MgAlF5 (Immm, orthorhombic) | r²SCAN | ε∞ (r2SCAN): 1.91